First-principles data

Ag2PdP2O7 (C2/c), (010) in-plane biaxial strain of +1%; HSE06@PBE; calculated minimum direct band gap: 3.154 eV
GeBi2Te4, free-standing 2D crystal; DFT-r2SCAN; electron affinity: 4.14 eV
Sr2HfSnO6 (I4/m); HSE06@PBE; calculated minimum direct band gap: 5.599 eV
demicheleite-(Br) (BiSBr); PBE+D3(BJ); distance from Bi to its farthest first-shell neighbor: 3.046 Å
Ni7Au (P4/mmm); DFT-PBE; a: 5.158 Å; c-axis length: 3.551 Å; D_calc: 10.68 g/cc; average nearest-neighbor distance: 2.494 Å; minimum first-shell coordination distance d_min of Ni: 2.450 Å; distance from Ni to its farthest first-shell neighbor: 2.708 Å
ordered Ta0.5Nb0.5As0.5P0.5 (Pmm2), -1.6% [010] uniaxial strain; DFT-PBE; calculated bandgap: 0.00 eV
Pb3Sn2ZnS6 (P4mm); DFT (LDA) (remark: doubtful: it includes the strain energy of another functional's geometry); formation energy from the elements: -0.57 eV/atom
SnPtS2Se2, sheet; optB88-vdW; calculated minimum direct band gap: 1.142 eV
PbCl2, free-standing 2D crystal; DFT (LDA); electron affinity: 4.55 eV
AgCuCoGe (F-43m), P = 10 GPa; DFT-PBEsol; atomic volume: 12.4 Å^3/atom
HfZr3Ti2N6 (Cm); PET-OMat-S (machine-learned potential); atomic volume: 11.3 Å^3/atom
ordered Cd0.4Zn0.6S0.8Se0.2 (R3m), P = 1.5 GPa; PET-MAD-S 1.6 (machine-learned potential); atomic volume: 21.9 Å^3/atom
Co3Au3O8 (R32); DFT-PBE (remark: doubtful); formation energy from the elements: -0.30 eV/atom
Ca2WTeO8 (I-4); DFT-PBE (remark: doubtful: it includes the strain energy of another functional's geometry); formation energy from the elements: -2.19 eV/atom
ordered BiSbSe0.5Te2.5, free-standing 2D crystal, uniaxial strain of +3% parallel to the shortest primitive vector, no Poisson relaxation; DFT-PBEsol; calculated minimum direct band gap: 0.826 eV
HfMoN2 (P-6), +3% uniaxial strain along [0001], other dimensions held; DFT-PBEsol; mean density of states in a window of roughly ±0.4 eV centred on EF: 0.207 states/eV per atom; strain energy: 17.83 meV atom⁻¹; stress along the uniaxial loading direction (positive for tension): 16.32 GPa